Computed values

DFT-HSE06 gives the CsYSnCl6 (11-20) surface in #149 (14.3 Å film) an ionization potential of 6.87 eV.
DFT-HSE06 gives the K2MnHgCl6 (110) surface in #2 (10.8 Å film) (remark: not the ground state) an ionization potential of 7.18 eV.
rVV10 predicts that a nanosheet of NaAlP2Se6 in #5 (1 layer) has an ionization potential of 6.22 eV.
DFT-HSE06 predicts that the double perovskite MgLa2IrO6 (010) surface (11.2 Å film) has an ionization potential of 5.29 eV.
r2SCAN+D3(BJ)-ATM gives the ilmenite-type ZnSnO3 (10-11) surface in #148 (17.5 Å film) an ionization potential of 7.01 eV.
DFT-r2SCAN predicts that the ordered Hg0.5Zn0.5O (110) surface in #122 (5.3 Å film) has an ionization potential of 6.30 eV.
DFT-PBEsol predicts that the tetragonal CsAgCl2 (100) surface (9.9 Å film) has an ionization potential of 5.37 eV.
DFT-HSE06 predicts that the (111) surface of Fr2PdBr6 in Fm-3m (18.6 Å film) has an ionization potential of 6.82 eV.